- CdZn<sub>2</sub>S<sub>3</sub> (Cc): r²SCAN highest phonon frequency 337 cm-1, highest longitudinal phonon frequency at gamma 337 cm-1, mean phonon frequency 199 cm-1, Debye temperature of the mean phonon frequency 382 K, widest phonon gap 58 cm-1, zero point energy 37.1 meV/atom